Within r²SCAN+rVV10, tetragonal BiSnTe (P4/nmm) is found to have a net moment of 0.0 μB/atom. NaBaCu2Sb2 (P-3m1) was studied in r²SCAN+rVV10, where its net moment equals 0.0 μB/atom. Cu2ZnPtO4 (Cmmm) was studied in r²SCAN+U, where its net moment equals 0.0 μB/atom. cubic InS3Y4 (Pm-3m) was studied in DFT-r2SCAN, where its net moment equals 0.0 μB/atom. Within r²SCAN+rVV10, tetragonal AuCuI4Zn (I-4) is found to have a net moment of 0.0 μB/atom. La3Au3Sb4 (I-43d) was studied in DFT-r2SCAN, where its net moment equals 0.0 μB/atom. Within DFT-r2SCAN, triclinic Be6Ge2O12Si (P-1) is found to have a net moment of 0.0 μB/atom. monoclinic AsCd2In4P7Sn2 (Cm) was studied in r²SCAN+rVV10, where its net moment equals 0.0 μB/atom. Within r²SCAN+U, β-iron(II) sulphate is found to have a net moment of 0.0 μB/atom. Within DFT-r2SCAN, GaAl4 (I4/m) is found to have a net moment of 0.0 μB/atom. Within r²SCAN+rVV10, Li2TaNbIr2Ga2 (R3m) is found to have a net moment of 0.0 μB/atom. rhombohedral BaCaF6La2O2 (R3m) was studied in DFT-r2SCAN, where its net moment equals 0.0 μB/atom.